DFT results

DFT-r2SCAN run on AlClS [P213], temperature: 300 finished: κL along the highest-κ direction at room temperature (r2SCAN, BTE) = 0.54 W/mK, directionally averaged lattice thermal conductivity κl at room temperature for a monoisotopic composition (Peierls–Boltzmann equation, r2SCAN) = 0.54 W/mK, relative weight of four-phonon processes in the scattering of heat-conducting phonons at room temperature (r2SCAN Boltzmann transport) = 16.0 %, mean free path above which phonons carry half of the heat at room temperature (Boltzmann transport, r²SCAN) = 14.0 nm, κ_lat along the a axis at room temperature from the phonon Boltzmann equation in r2SCAN = 0.54 W/mK, lattice thermal conductivity along the b axis at room temperature (BTE, r2SCAN) = 0.54 W/mK
Boltzmann equation in PET-MAD, on a structure that the potential relaxed and DFT didn't run on Cu2Rb2Se4Si [Ibam], temperature: 300 finished: off-diagonal share of the lattice thermal conductivity at room temperature in an MLIP-based BTE calculation = 27.30 %, relative contribution of four-phonon processes to the scattering of heat-carrying modes at room temperature, from the Boltzmann transport equation with a machine-learned potential = 16.4 %, MFP below which phonons contribute 50% of κ_lat at room temperature (ML potential, BTE) = 7.3 nm, phonon thermal conductivity along a at room temperature from the BTE with MLIP force constants = 0.63 W/mK, phononic thermal conductivity κph parallel to the crystallographic b axis at room temperature from the BTE with a machine learning potential (MLP) = 0.60 W/mK, lattice thermal conductivity κL in the c direction at room temperature from the phonon BTE with a machine learning interatomic potential = 0.50 W/mK
r²SCAN+U run on CoKMn2O6 [P-31m] finished: shear modulus = 39 GPa, elastic modulus = 98 GPa
DFT-HSE06 run on Ge9Rh2V2 [Imm2] finished: mean atomic volume = 20 Å3/atom
r²SCAN+rVV10 run on IrTe3 [P21/c] finished: shear modulus = 21 GPa, elastic modulus = 54 GPa
DFT-r2SCAN run on alpha-yttrium dicarbide finished: bulk modulus B = 120 GPa
G0W0@r²SCAN, with spin-orbit coupling where it matters, averaged at 300 K, over all directions run on Ca2SiTeO7 [Imma], start: r²SCAN, carriers: holes finished: direction-averaged hole mass from G0W0 = 1.89 m₀
r²SCAN+rVV10 run on GaHgLiTe3 [C2221] finished: mean atomic volume = 31 Å3/atom
strained cells' stresses (r²SCAN) run on half-Heusler titanium nickel stannide [F-43m] finished: input longitudinal modulus for the AMSET calculation = 239 GPa
r²SCAN+U run on LiFe2Rh2IrO8 [P43212], (100) surface finished: E_surf = 1.5 J m-2
DFT-r2SCAN run on MoO6RbSb [P41], temperature: 300 finished: c-axis lattice thermal conductivity at room temperature from the Boltzmann transport equation with r2SCAN = 1.61 W/mK
r²SCAN+rVV10 run on LaInS2 [R-3m] finished: mean atomic volume = 29 Å3/atom